With r²SCAN, we obtain for InTiTaO6 in P42nm an energy relative to competing phases of 44 meV/atom. With r²SCAN, we obtain for LaBN in Cmcm an energy relative to competing phases of 65 meV/atom and a density of states at the Fermi level of 0.27 per eV per atom. With r2SCAN+rVV10, we obtain for RbS3 in C2 an energy relative to competing phases of 21 meV/atom. Calculations on RaTaN2 in P4/nmm with r2SCAN+rVV10 yield an energy relative to competing phases of 85 meV/atom and a density of states at the Fermi level of 0.34 per eV per atom. With r²SCAN, we obtain for BiTaOF6 in P21/m an energy relative to competing phases of 28 meV/atom. With r²SCAN, we obtain for KAcO2 in P63/mmc an energy relative to competing phases of 14 meV/atom. Calculations on RaAu in P63/mmc with r²SCAN yield an energy relative to competing phases of 30 meV/atom and a density of states at the Fermi level of 0.53 per eV per atom. Calculations on BiNbO4 in P2/c with HSE06 yield an energy relative to competing phases of 26 meV/atom. Calculations on LiCu2(BF4)F4 in P21/c with r2SCAN+rVV10 yield an energy relative to competing phases of 58 meV/atom. With r²SCAN, we obtain for GeOs2AsS2 in Cm an energy relative to competing phases of 41 meV/atom. With r2SCAN+rVV10, we obtain for NaBeSnF7 in P21/c an energy relative to competing phases of 39 meV/atom. Calculations on ThHfN2F2 in P21 with HSE06 yield an energy relative to competing phases of 47 meV/atom.